First-principles data

## AlN(0001) with 0.75 ML NH2 + 0.25 ML NH3 on the surface Al atoms, reaction N-H* + Ru(EtCp)(NC4H4) → N-Ru(EtCp)* + pyrrole (Ru(EtCp)(NC4H4) = (ethylcyclopentadienyl)(pyrrolyl)ruthenium), 1.00 nm² cell, gas at 10 Pa
transition-state theory on rev-vdW-DF2//r2SCAN+rVV10 results
remark: not checked against measurements; other bonds change too; the polar slab has an unscreened field
Arrhenius-form activation energy for release of the gaseous product from the surface at 250 °C: 0.41 eV
base-10 logarithm of the product desorption rate constant in s⁻¹ at 250 °C: 11.9

## gas-phase dissociation GaMe(OiPr) → GaMe + OiPr
r2SCAN-D4//ωB97X-D3(BJ) results
remark: not checked against measurements
ΔE_diss(0 K): 2.44 eV

## Al vacancy on Al/Cu-terminated D513 Cu2Al3(11-20), ideal cut
r2SCAN + transition-state theory with r2SCAN vibrations results
remark: this method missed its lab check on pure metals' adatoms; this ideal face wouldn't be stable in equilibrium
log10 of the single-defect diffusivity in the [001] direction in cm² s⁻¹ at 300 °C: -9.1
log10 of the surface mass-transport diffusivity δD (cm³/s) at 100 °C along [001], stoichiometric crystal: -33.6
log10 of the surface mass-transport diffusivity δD (cm³/s) at 300 °C along [001], stoichiometric crystal: -25.5
log10 of the surface mass-transport diffusivity δD (cm³/s) at 400 °C along [001], stoichiometric crystal: -23.2

## OH-terminated α-cristobalite SiO2(101) with 4.9 single Si-OH groups per nm², band of the rock of CH3 bonded to Si (the highest in wavenumber of 4 such; one mode per cell) at the reacting site after the step O-H* + SiMe3Cl → O-SiMe2Cl* + CH4, 1.6 nm² cell
PBEsol results
remark: not checked against measurements; the product may have lower forms; rough, from few k-points
integrated IR absorption intensity per cell, summed over both in-plane polarisations: 41 km/mol

## amorphous Ga-Zn-O with Ga:Zn = 1:5, O vacancy (charge +1; the missing O was bonded to 1 Ga and 3 Zn; nearest metals Ga at 1.7 Å, Zn at 1.8 Å, Zn at 2.8 Å, Zn at 2.8 Å and Zn at 3.1 Å)
r²SCAN results
remark: not checked against measurements; a learned potential made the glass; this form is never the stable one in HSE06
standard deviation of the full EPR spectrum due to In, Ga and H hyperfine splittings: 54.3 mT
residual In, Ga and H hyperfine-induced ESR width without the dominant nucleus (SD of the full spectrum about its centre): 0.4 mT
spin participation number divided by the number of atoms in the cell (N ≈ 150): 0.057

## defect complex of an oxygen vacancy and an added chlorine atom near the a-Al2O3/a-InGaZnO4 heterointerface, 6.4 Å into the amorphous InGaZnO4 from interface 1
HSE06 results
remark: one site in one model; includes a wider rearrangement of the stack; this method missed its lab check
E(+3/+1) − E_V, with E_V of amorphous InGaZnO4: 1.02 eV

## Nb2N (P-31m), ruthenium atom occupying a nitrogen lattice site, the lowest of the inequivalent sites
RPBE on r2SCAN geometries results
remark: not checked against measurements
heat of solution of ruthenium (references: bulk Ru, N2): 6.15 eV

## aqueous [Ga(C6H5N3)(H2O)5]³⁺, octahedral, singlet, ligand bound by 1 ring N, protonated at ring N; ligand, in any protonation state: benzotriazole
ωB97M-V/SMD//B3LYP-D4 with no outer waters results
HOMO energy: -9.573 eV
LUMO energy (may be a diffuse state): -0.122 eV
ΔG_solv (implicit solvent): -1769.4 kJ/mol
μ about the COM: 17.92 D

## AlSb (F-43m), interstitial He at the intrinsic stacking fault on (111), charge 0
HSE06 on r2SCAN geometries (VASP) results
remark: not checked against measurements
segregation energy for the most stable site in the planar fault, with negative values meaning binding: -0.119 eV

## H interstitial in amorphous In-Ga-Zn-O (In:Ga:Zn = 3:1:1), 168-atom sample no. 7
DD-PBE0 + transition-state theory with r2SCAN prefactors results
remark: a learned potential made the glass; the activation energy is too high, to judge by measurements
activation energy of the defect diffusion coefficient, charge +1, 100–400 °C: 1.23 eV
log₁₀(D₀ / cm² s⁻¹) for charge state +1, 100–400 °C: -1.2

## tBuCOOH adsorbed on bare θ-TaN(0001), ending in Ta, coverage 1.12 per nm², intact
r2SCAN+rVV10 results
remark: the surface is metastable, as it has a lower form; at best metastable, as a reacted form is lower in r2SCAN+rVV10
surface preparation energy (distortion to the adsorption geometry): 0.15 eV
ΔE_def of the adsorbate: 4.39 eV
interaction energy of the deformed adsorbate and surface: -7.63 eV
nonlocal dispersion contribution to the adsorption energy: -0.61 eV

## the gas-phase insertion ScBr3 + SiH2 → Sc(SiH2Br)Br2
ωB97M-V//ωB97X-D3(BJ) results
remark: this method missed its lab check on transition metals' reaction enthalpies; the bond is only partly broken in the product
heat of reaction ΔH at 298 K: -165.4 kJ/mol
ΔG of reaction at 100 °C and 1 bar: -109.8 kJ/mol
ΔG of reaction at 200 °C and 1 bar: -94.5 kJ/mol
ΔG of reaction at 300 °C and 1 bar: -79.5 kJ/mol
ΔG of reaction at 400 °C and 1 bar: -64.5 kJ/mol